{"formula": "In3SeF7", "case": "two-dimensional crystal", "xc": "PBEsol", "remark": "doubtful", "valence band maximum below the vacuum level [eV]": 7.54}